Calculated properties

At the r2SCAN level, F7YZr (space group P21, No. 4) shows a bulk modulus of 52 GPa. At the r2SCAN level, AcCdOP (space group P4/nmm, No. 129) shows an electron mass (in the ab plane) of 0.24 m_e and an electron mass (along c) of 0.98 m_e.